crystal; case; theory; remark; smallest-magnitude principal value of the ⁶⁷Zn hyperfine tensor [MHz]; middle ⁶⁷Zn A-tensor principal value (ordered by magnitude) [MHz]; largest-magnitude principal value of the ⁶⁷Zn hyperfine tensor [MHz]
wurtzite ZnO; Mn substitutional on Zn, charge +1, spin 2, about Cs symmetry, nucleus: Zn with 4 O at 1.96 to 2.02 Å, 3.27 Å from the atom with the most spin, mean of 2 alike; hybrid DFT (HSE06); the isotropic part lacks core polarization; 0.80; 0.94; 1.30